polar orthorhombic (Pca21) ZrO2 with Sn on 6.25% of the cation sites, (111) film at 0% biaxial strain, one quasi-random Zr30Sn2O64 cell, single domain, axis 1 the long one and 3 along the polarization as counted from fluorite | r²SCAN+rVV10 (remark: not checked against measurements) | piezoelectric stress constant e33 -2.09 C/m2 | piezoelectric stress constant e31 -2.42 C/m2 | piezoelectric stress constant e32 -2.18 C/m2 | piezoelectric stress constant e15 -0.37 C/m2 | piezoelectric stress constant e24 0.61 C/m2
polar Pca2₁ HfO2 with cation-site Y and anion-site H fractions of 6.25% and 3.12% respectively, no applied stress, random alloy modelled by one Hf30Y2O62H2 SQS, single-domain, axis convention: 1 the longest axis, 3 parallel to P on the fluorite-referenced branch | DFT (LDA) (remark: not checked against measurements) | piezoelectric stress constant e33 -1.42 C/m2 | piezoelectric stress constant e31 -1.12 C/m2 | piezoelectric stress constant e32 -1.32 C/m2 | piezoelectric stress constant e15 -0.12 C/m2 | piezoelectric stress constant e24 0.66 C/m2